First-principles data

gaseous Mg(OH)(acac) (name: (acetylacetonato)(hydroxo)magnesium) was studied in ωB97X-D3(BJ), where its Mg partial atomic charge (Hirshfeld) equals 0.66 e, its OH group charge (Hirshfeld) equals -0.41 e and its Hirshfeld fragment charge q(acac) equals -0.26 e.